{"formula": "Ga2TeSe", "case": "sheet", "xc": "r2SCAN meta-GGA", "remark": "doubtful", "electron affinity [eV]": 3.68}
{"formula": "ordered Sn0.5Ge0.5S", "case": "nanosheet", "xc": "HSE06@PBE", "electron affinity [eV]": 3.62}
{"formula": "GeSSe", "case": "sheet, +1% biaxial strain in its plane", "xc": "PBE+D3(BJ)-ATM+SOC", "remark": "doubtful", "electron affinity [eV]": 5.92}
{"formula": "ordered PbS0.5Se0.5", "case": "nanosheet, uniaxially strained by +4% along a shortest lattice vector, transverse dimensions unchanged", "xc": "HSEsol", "remark": "doubtful", "electron affinity [eV]": 3.29}
{"formula": "BiTeI", "case": "nanosheet, strained +1.5% along both in-plane axes", "xc": "r2SCAN meta-GGA", "remark": "doubtful", "electron affinity [eV]": 4.23}
{"formula": "ordered Hf0.75Zr0.25Se2", "case": "nanosheet, uniaxially strained by +1.5% along a shortest lattice vector", "xc": "HSE03", "electron affinity [eV]": 4.93}
{"formula": "InSbSeTe2", "case": "nanosheet", "xc": "revTPSS", "remark": "doubtful", "electron affinity [eV]": 4.35}
{"formula": "ordered SnSe0.5Te0.5", "case": "nanosheet, strained +1% along both in-plane axes", "xc": "GGA-PBE", "remark": "doubtful: the k-points may have missed a band edge, or a crossing of bands", "electron affinity [eV]": 3.46}
{"formula": "GaS", "case": "nanosheet", "xc": "GGA-PBEsol", "electron affinity [eV]": 3.86}
{"formula": "Ga6TeS2Se3", "case": "nanosheet", "xc": "GGA-PBE", "remark": "doubtful", "electron affinity [eV]": 3.80}
{"formula": "CoCl2", "case": "nanosheet, uniaxial strain of +0.5% in the sheet plane, transverse to the shortest primitive vector", "xc": "GGA-PBE", "electron affinity [eV]": 5.89}
{"formula": "KSbSeTe", "case": "nanosheet", "xc": "revPBE+D3(BJ)", "electron affinity [eV]": 3.90}